| compound | space group | system | functional | remark | net magnetic moment [μB/atom] |
|---|---|---|---|---|---|
| Ta$_{2}$Ti$_{2}$CrVC$_{6}$ | C2, no. 5 | - | DFT (PBEsol) | doubtful: it relaxed to a cell whose proportions differ from the given one's by over 8% | 0.07 |
| AlPdRuMn | F$\bar{4}$3m, no. 216 | - | WC | not the ground state | 1.00 |
| SrRhO3 | Imma | - | DFT (PBEsol) | - | 0.17 |
| VZrBr$_{6}$ | P$\bar{3}$1m, no. 162 | at 1.5 GPa | PBEsol+SOC | - | 0.00 |
| FeRbF$_{6}$ | R$\bar{3}$m, no. 166 | on the lattice of RbRuF6 | SCAN | - | 0.38 |
| Er2Ni2Sn | Immm | - | DFT (PBEsol) | not the ground state | 1.04 |
| AlMn$_{2}$Mo | Fm$\bar{3}$m, no. 225 | - | MS2 | doubtful | 1.30 |
| CoFe$_{2}$Mn | I4/mmm, no. 139 | - | DFT (PBEsol) | doubtful | 0.49 |
| HfVS2Te2 | P-3m1 | on the lattice of HfSnS2Te2 | DFT-LDA | - | 0.20 |
| Co$_{2}$TbB$_{2}$ | I4/mmm, no. 139 | - | PBEsol+SOC | not the ground state | 1.19 |
| CoSr$_{2}$BaSi$_{2}$O$_{8}$ | P$\bar{3}$m1, no. 164 | - | PBEsol+U+SOC | - | 0.21 |
| Zn$_{2}$CuTi$_{3}$ | P4/mmm, no. 123 | - | r2SCAN+rVV10 | doubtful | 0.46 |